## diamond cubic silicon in Fd-3m, Ru in an interstitial position, charge -1, spin 1/2, about D2d symmetry, nucleus: Si with 4 Si at 2.31 to 2.35 Å, 4.75 Å from the atom with the most spin, mean of 4 alike
DD-PBE0 on HSE06 geometries results
net spin on the atom (in its Voronoi cell): 0.002 electrons

## o-HfO2(100)/a-SiO2 heterostructure, O atom (bonded to 1 O at 1.42 Å and 2 Hf at 2.03 to 2.16 Å; bonded to the added O; 0.1 Å into the orthorhombic HfO2 from the interface) at interstitial O (charge 0; 1.3 Å into the amorphous SiO2 from the interface) in a stack
PBEsol ΔSCF on HSE06 geometries results
remark: atoms' shifts narrowly missed their lab check; one small model of the interface; a final state kept from drawing electrons into an empty level
core-level O 1s binding-energy shift (relative to the mean line inside the orthorhombic HfO2 without the defect): 2.64 eV
initial-state part of the O 1s shift (relative to the mean line inside the orthorhombic HfO2 without the defect): 2.15 eV
final-state (screening) part of the O 1s shift (relative to the mean line inside the orthorhombic HfO2 without the defect): 0.49 eV

## amorphous In-Ga-Zn oxide (In:Ga:Zn = 4:2:3), O atom (bonded to 2 In, 1 Ga and 1 Zn at 1.95 to 2.34 Å), defect-free, quenched sample 6
r2SCAN results
remark: such values missed their lab check; a learned potential made the glass
quadrupole coupling C_Q of ¹⁷O: 2.24 MHz
field-gradient asymmetry η: 0.87

## sinoite (disilicon dinitride oxide), missing Si atom, net magnetization 1 μB (q = -1), 0 μB (q = -2), metastable geometry for q = -1
HISS results
remark: one charge is never the lowest (negative U); such values missed their lab check
vertical emission energy if radiative (electron capture at charge -1): 3.40 eV
vertical photoionization energy (electron release from charge -2): 5.81 eV
vertical emission energy if radiative (hole capture at charge -2): 1.62 eV
vertical photoionization energy (hole release from charge -1): 4.03 eV

## gaseous CHClBr2, name: dibromochloromethane
binary-encounter-Bethe (BEB) theory on Hartree-Fock orbitals with an ωB97M-V threshold results
remark: not checked against measurements
total electron-impact ionization cross section at 100 eV: 12.1 Å²
total electron-impact ionization cross section at 200 eV: 9.25 Å²
total electron-impact ionization cross section at 500 eV: 5.26 Å²
total electron-impact ionization cross section at 1000 eV: 3.14 Å²

## transition state in the aqueous cleavage of the Zn-O bond of Zn(OH)(H2O)2-OZn(OH)(H2O)2 (a cluster model of an oxide of In, Ga, Zn or Sn, such as IGZO or ITO) by acid hydrolysis with H3O⁺, 3 further explicit waters, etchant at 1 mol/L, hydrolysis; at this point: Zn-O breaks
ωB97M-V/SMD//B3LYP-D4 results
intrinsic atomic orbital charge on the central Zn: 1.55 e
intrinsic atomic orbital charge on the leaving O: -1.09 e

## SiHBr3 adsorbed on the Si-terminated Mo3Si(110) surface
RPBE//rev-vdW-DF2 results
remark: the same calculation in rev-vdW-DF2 missed its lab check; some starts fell apart, so it may be short-lived
adsorption energy (negative if bound): 0.36 eV
formation energy (against HBr(g), SiH4(g) and H2(g)): -1.70 eV

## the aqueous equilibrium [Sr(H2O)9]²⁺ + C6H5O7³⁻ ⇌ [Sr(C6H5O7)(H2O)5]⁻ + 4 H2O, ligand, in any protonation state: citrate
LC-ωPBE-D3(BJ)/SMD//B3LYP-D4 with no outer waters results
remark: the same calculation in ωB97M-V/SMD missed its lab check; the method's mean absolute error on like measurements is 8.8 log units
log10 of the binding constant at 25 °C: 14.2

## amorphous Si3N4 with 4.3 NH2 and 4.3 NH per nm², Mo(CO)6 adsorbed on a full inhibitor layer of butyltrihydroxysilane (bound by Si(nBu)(OH)3 + NH2* → SiC4H11O3* + NH3; 3.4 per nm²), less one molecule per cell,, 1.16 nm² cell
r²SCAN+rVV10 results
remark: not checked against measurements; one patch of a glass that a learned potential made; the reference layer relaxed to a lower form; the slab has a lower form
molecular adsorption energy (negative if bound): -0.82 eV

## prereaction complex for gas-phase formation of RhHCl2(PF3)2 from RhCl(PF3)2 and HCl by oxidative addition (OA), spin singlet
ωB97X-D3(BJ) results
entropy at 298 K and 1 bar relative to the separated reactants: -143.3 J/(mol K)
total Hirshfeld charge on the first reactant's atoms: -0.14 e

## α-cristobalite SiO2(101) with single silanols (one OH per surface Si) at 4.9 per nm², reaction O-H* + HfBr4 → O-HfBr3* + HBr (first ligand exchange), 1.63 nm² surface cell
r²SCAN+rVV10 results
zero-point correction to the activation barrier (from the adsorbed state): -0.08 eV
zero-point correction to the transition-state energy (relative to the separated reactants): -0.06 eV
zero-point correction to the adsorption energy before reaction: 0.03 eV
zero-point correction to the reaction energy (from the separated reactants to the separated products): -0.14 eV

## Ga2O3 in the amorphous phase, O atom (neighbours Ga at 1.85 Å (which has 4 O), Ga at 1.89 Å (4 O), Ga at 2.05 Å (5 O); 3.57 Å from the defect) at an O vacancy (charge 0; the missing O was bonded to 2 Ga; nearest metals Ga at 1.3 Å, Ga at 1.6 Å, Ga at 3.0 Å, Ga at 3.5 Å and Ga at 3.7 Å)
r²SCAN with half a core hole results
remark: such values missed their lab check; a learned potential made the glass; includes a lasting rearrangement of the glass
shift of the onset of the O K-edge absorption (relative to the same atom without the defect): -0.44 eV
shift of the centroid of the O K-edge absorption (relative to the same atom without the defect): 0.33 eV

## an isolated pair of neutral C and Ta atoms, lowest electronic state found, classical scattering by the repulsive part of the potential, by centre-of-mass energy
scalar-relativistic MP2 results
remark: not checked against measurements
momentum-transfer cross section (at 100 eV): 2.56 Å²
momentum-transfer cross section (at 300 eV): 1.56 Å²
momentum-transfer cross section (at 1000 eV): 0.779 Å²
momentum-transfer cross section (at 3000 eV): 0.365 Å²

## aqueous [TeOF5]⁻, octahedral, singlet
ωB97M-V/SMD//B3LYP-D4 with 12 explicit outer waters results
total intrinsic atomic orbital charge on the outer waters: -0.17 e

## amorphous indium gallium zinc oxide with an atomic ratio of In:Ga:Zn = 2:2:1, O atom (of a hydroxyl; neighbours In at 2.17 Å (which has 5 O), In at 2.30 Å (6 O), In at 2.52 Å (6 O); H at 0.992 Å; 0.99 Å from the defect) at interstitial H (charge -1; as a hydroxyl; nearest metals In at 2.6 Å, Ga at 2.7 Å, In at 2.8 Å, In at 2.9 Å and In at 2.9 Å)
r2SCAN results
remark: such values missed their lab check; a learned potential made the glass; the structure isn't a minimum in HSE06; metals trap two of the electrons, and in HSE06 such forms are almost never as stable as charge +1; includes a lasting rearrangement of the glass
quadrupole coupling C_Q of ¹⁷O: -4.18 MHz
field-gradient asymmetry η: 0.83

## the Σ9 (552)/(-1-12)[1-10] asymmetric tilt grain boundary in bcc Nb
PBEsol + Landauer transport results
remark: the same calculation in r2SCAN missed its lab check
specific resistance: 0.545 fΩ m²
mean electron reflection probability (incident from the (552) grain): 50.6 %
mean electron reflection probability (incident from the (-1-12) grain): 51.0 %
Landauer conductance per area: 0.9316 ×10¹⁵ S/m²

## clean (0001) surface of cobalt, reaction CoCp2 → C10H9Co* + H* (by C-H scission; CoCp2 = bis(cyclopentadienyl)cobalt), 0.84 nm² supercell
RPBE//r²SCAN+rVV10 results
remark: not checked against measurements
reaction energy (from the separated reactants to the adsorbed products): -0.16 eV

## clean (111) surface of copper, reaction C5H9O2* + H2 → tBuCOOH + H* at a full inhibitor layer of pivalic acid (bound by tBuCOOH → C5H9O2* + ½ H2; 3.4 per nm²), cell footprint 1.48 nm², gas pressure set to 10 Pa
transition-state theory on r²SCAN+rVV10 results
remark: this method missed its lab check on layers' densities and losses
log10 of the rate constant of desorption of the gaseous product in s⁻¹ (250 °C): 12.2
log10 of the reaction probability per collision (250 °C): -7.3

## zinc-blende SiGe, O in an interstitial position paired with F in an interstitial position, an ordered alloy, charge -1, Cs symmetry, atom: the defect's F, with 1 Si as neighbours
r2SCAN results
remark: the defect has a further local mode, which wasn't calculated
on-site force constant (stiffest axis, with all other atoms held): 10.5 eV/Å²
on-site force constant (middle axis, with all other atoms held): 5.63 eV/Å²
on-site force constant (softest axis, with all other atoms held): 3.51 eV/Å²

## aqueous SiF3-OSiH3 + H2PO4⁻ reaction (Si–O cleavage, SiO2 cluster model), associative pathway, 3 additional explicit waters, etchant concentration 1 mol/L
r²SCAN-D4/SMD//B3LYP-D4 results
remark: this method missed its lab check; in ωB97M-V/SMD it lies below a neighboring minimum, so is no barrier from that side
Gibbs energy of the fourth transition state relative to the separated reactants (H transfer, 25 °C): -10.0 kJ/mol

## amorphous indium gallium zinc oxide with an atomic ratio of In:Ga:Zn = 5:1:6, O atom (neighbours In at 2.07 Å (which has 5 O), In at 2.16 Å (6 O), In at 2.20 Å (6 O)), quenched structure 2, no defects, broadening of 1 eV, energy axis shifted so the ZnO peak matches experiment
LAK with a full core hole on r²SCAN geometries results
remark: such values missed their lab check; a learned potential made the glass
onset of the O K-edge absorption (where the cross-section reaches 0.25 Mb): 531.29 eV
centroid of the O K-edge absorption (over 528 to 548 eV): 537.97 eV
peak energy of the O K-edge absorption (1st of 3 peaks): 534.6 eV
peak energy of the O K-edge absorption (2nd of 3 peaks): 539.2 eV
peak energy of the O K-edge absorption (3rd of 3 peaks): 544.5 eV

## atomic Cl adsorbed on Si/Ti-terminated C54-TiSi2(131) (axes a < b < c)
RPBE//rev-vdW-DF2 results
remark: the same calculation in rev-vdW-DF2 missed its lab check on binding energies
harmonic free energy of adsorption at 10 Pa (200 °C): -2.91 eV
harmonic free energy of adsorption at 10 Pa (300 °C): -2.71 eV
harmonic free energy of adsorption at 10 Pa (400 °C): -2.51 eV

## zincite (zinc(II) oxide), orientationally averaged
r²SCAN + Boltzmann transport (3- and 4-phonon scattering) results
remark: not checked against measurements
lattice thermal conductivity at 300 K (isotopically pure): 53.2 W/(m K)

## isolated neutral N–Cu atom pair, lowest electronic state found, relative to the separated-atom limit
scalar-relativistic r²SCAN results
remark: not checked against measurements
interaction energy (1.5 Å apart): -1.532 eV

## corundum (aluminium oxide), Al-site Fe, N↑ − N↓ equivalent to 4 μB at q = -1 and 3 μB at q = -2
r2SCAN results
remark: this method missed its lab check
transition level above valence band (-1/-2): 6.56 eV
transition level below conduction band (-1/-2): 0.59 eV

## isolated neutral He–Ru atom pair, lowest-lying state found, rV(r)/(Z_1Z_2) in atomic units
scalar-relativistic r²SCAN results
remark: not checked against measurements
screening function (0.7 Å apart): 0.0374
screening function (0.8 Å apart): 0.0259
screening function (0.9 Å apart): 0.0179
screening function (1 Å apart): 0.0122
screening function (1.1 Å apart): 0.00822
screening function (1.2 Å apart): 0.00551

## an O vacancy with added 2 H near the interface of amorphous Al2O3 on amorphous InGaZn4O7, 1.0 Å into the amorphous InGaZn4O7 from interface 1
HSE06 results
remark: one site in one model
net spin moment (charge state 0): 0.00 μB

## gaseous triethylindium (InEt3), C atom (bonded to 2 H, C and In; one of 3 alike), free molecule
r²SCAN+rVV10 results
bond length C-H: 1.09 Å
bond length C-C: 1.53 Å
bond length C-In: 2.19 Å

## Sr2Pd2Al in Fdd2, r2SCAN-relaxed structure, c < a < b
LAK + Boltzmann transport with a constant relaxation time results
remark: the same calculation in r2SCAN missed its lab check on Hall coefficients for a constant mean free path; the mean Hall coefficient's sign depends on the scattering that is assumed
ordinary weak-field Hall coefficient at 295 K (negative if electron-like) (field along a): -7.07 ×10⁻¹⁰ m³/C
ordinary weak-field Hall coefficient at 295 K (negative if electron-like) (field along b): 1.95 ×10⁻¹⁰ m³/C
ordinary weak-field Hall coefficient at 295 K (negative if electron-like) (field along c): -13.4 ×10⁻¹⁰ m³/C
ordinary weak-field Hall coefficient at 295 K (negative if electron-like) (averaged over directions): -6.17 ×10⁻¹⁰ m³/C

## 3C-silicon carbide in F-43m, Si-site Sc
HSE06 results
remark: less sure for a partly filled d or f shell; not checked against measurements
transition level above valence band (0/-1): 0.55 eV
transition level below conduction band (0/-1): 1.68 eV
experimental value: SiC (6H, P63mc): defect level above the valence band 0.24 eV (for Sc, acceptor, thermal ionisation), defect level above the valence band 0.24 eV (for Sc, acceptor)

## MgO (magnesia) in Fm-3m, missing O atom paired with a missing Mg atom, energetically preferred configuration in each charge state
DD-r²SCAN results
remark: not checked against measurements
relaxation volume (charge -1, Fermi level at the valence band top): 3.3 Å³
relaxation volume (charge -1, Fermi level at the conduction band bottom): -7.1 Å³

## AlN(10-10) slab with a single H adsorbed on every top-layer N and a single NH2 on every top-layer Al, band of the scissor of NH2 bonded to Al (2 modes per cell) at the reacting site before the step N-H* + SiMe3(NMe2) → N-SiMe3* + HNMe2, cell area 0.9 nm²
PBEsol results
remark: not checked against measurements; rough, from few k-points
infrared intensity (per cell, summed over both in-plane directions): 3.6 km/mol